At the a search for hops corrected in HSE06 (with a learned potential, which alone relaxed some or all structures) level, wurtzite lithium fluoride [P63mc, hexagonal] (ion: Li, by: vacancy, directions: 3) shows a Li vacancy migration barrier for 3D diffusion (HSE06) of 0.47 eV.